[HSE06] lanthanum tungsten oxide La₂W₃O₁₂ (No. 113): theoretical direct gap Eg^dir = 5.95 eV, density ρ = 5.18 g/cc, energy above the lowest-energy combination of other phases = -26 meV/atom [observed: La2W3O12 (C2/c): density 6570 kg/m³]
[HSE06] HgZn2O3 (Fdd2): theoretical direct gap Eg^dir = 0.91 eV, theoretical E_gap with SO coupling = 0.86 eV, density ρ = 7.75 g/cc, energy above the lowest-energy combination of other phases = 86 meV/atom
[HSE06] Cs₄Mg₃GeI₁₂ (No. 166): theoretical direct gap Eg^dir = 2.85 eV, theoretical E_gap with SO coupling = 2.56 eV
[HSE06] Tm2GaSiSe4 (P-3m1) (remark: 4f levels left out): theoretical direct gap Eg^dir = 1.55 eV, theoretical E_gap with SO coupling = 1.33 eV
[HSE06] Hg₇SnAs₄I₆ (No. 198): theoretical direct gap Eg^dir = 1.90 eV
[r2SCAN] MgIn₁₀Se₁₀S₆ (No. 160): theoretical direct gap Eg^dir = 0.56 eV
[HSE06] bismuth magnesium oxide Bi₂MgO₄ (No. 130): theoretical direct gap Eg^dir = 3.66 eV
[HSE06] barium niobium arsenide Ba₂NbAs₃ (No. 62): theoretical direct gap Eg^dir = 1.08 eV
[r2SCAN+U+rVV10] K₂ScMo₂O₈F (No. 84): theoretical direct gap Eg^dir = 4.68 eV
[HSE06] strontium hafnium oxide Sr₄HfO₆ (No. 167): theoretical direct gap Eg^dir = 5.37 eV, theoretical E_gap with SO coupling = 5.31 eV
[HSE06] thallium bismuth oxide Tl₃BiO₃ (No. 2): theoretical direct gap Eg^dir = 1.89 eV
[HSE06] barium aluminum oxide BaAl₄O₇ (No. 62): theoretical direct gap Eg^dir = 6.13 eV, theoretical E_gap with SO coupling = 6.03 eV
[HSE06] CaPo (No. 194): theoretical direct gap Eg^dir = 2.34 eV, theoretical E_gap with SO coupling = 1.31 eV, density ρ = 5.89 g/cc, energy above the lowest-energy combination of other phases = 14 meV/atom [observed: CaPo (halite type, Fm-3m): density 6.04 g/cm³]
[HSE06] CuGa₂O₂(PO₄) (No. 12): theoretical direct gap Eg^dir = 3.16 eV, theoretical E_gap with SO coupling = 3.15 eV, density ρ = 2.86 g/cc, energy above the lowest-energy combination of other phases = 30 meV/atom
[HSE06] lithium strontium boride Li₂SrB₁₃ (No. 65): theoretical direct gap Eg^dir = 0.87 eV, theoretical E_gap with SO coupling = 0.87 eV
[HSE06] Ca4SnAs4 (P-43n): theoretical direct gap Eg^dir = 1.28 eV, theoretical E_gap with SO coupling = 1.18 eV
[HSE06] Sr2AlAsO6 (Fm-3m): theoretical direct gap Eg^dir = 3.26 eV, theoretical E_gap with SO coupling = 3.26 eV
[HSE06] B₆PoO₁₂ (No. 148): theoretical direct gap Eg^dir = 3.51 eV, theoretical E_gap with SO coupling = 3.56 eV
[HSE06+D3] Cs₆As₂Se₇ (No. 11): theoretical direct gap Eg^dir = 1.96 eV, theoretical E_gap with SO coupling = 1.86 eV, density ρ = 4.39 g/cc, energy above the lowest-energy combination of other phases = 31 meV/atom
[r2SCAN] strontium aluminum vanadium oxide Sr₂AlVO₆ (No. 225): theoretical direct gap Eg^dir = 1.62 eV
[HSE06] CuGeAsS (No. 160): theoretical direct gap Eg^dir = 0.34 eV, theoretical E_gap with SO coupling = 0.34 eV, density ρ = 4.97 g/cc, energy above the lowest-energy combination of other phases = -32 meV/atom
[HSE06] lithium gallium titanium nitride LiGaTi₂N₄ (No. 82): theoretical direct gap Eg^dir = 3.51 eV, theoretical E_gap with SO coupling = 3.11 eV, density ρ = 4.06 g/cc, energy above the lowest-energy combination of other phases = 172 meV/atom
[HSE06] strontium tantalum oxide Sr₂Ta₂O₇ (No. 14): theoretical direct gap Eg^dir = 4.53 eV [observed: Sr2Ta2O7 (Cmcm): band gap 4.5 eV]
[r2SCANh] La₈GaTa₆TcO₃₂ (No. 1): theoretical direct gap Eg^dir = 2.17 eV, theoretical E_gap with SO coupling = 2.16 eV, density ρ = 7.37 g/cc, energy above the lowest-energy combination of other phases = 28 meV/atom